Calculated properties

Crystal	Case	Method	Remark	C 1s core-level binding energy (CLBE, from the surface's pre-adsorption vacuum level, aligned to one measured peak) [eV]
HfO₂(001) (monoclinic, aminated, 3.8 bridging NH₂ + 3.8 bridging OH per nm²)	C atom (in C6O6W; bonded to O and W; C-O 1.15 Å, C-W 2.05 Å; one of 4 alike) of reacted W(CO)6 (turned into C6H2NO6W (with NH2 from the slab, on Hf)), adsorbed at a surface density of 0.95 × 10¹⁴ per cm²	HSE06 ΔSCF on r2SCAN+rVV10 geometries	its lab check passed, but had no case like this; the surface is metastable, as it has a lower form; other products may be lower	291.68